Simulation summary

Formula; System; Theory; Remark; Segregation energy from its most stable site in bulk Ru (negative if bound) (most stable site) [eV]
hcp Ru (11-21)[1-100] symmetrical tilt grain boundary containing S; areal solute density 1.19 atoms/nm²; RPBE; the same calculation in r2SCAN missed its lab check; -1.26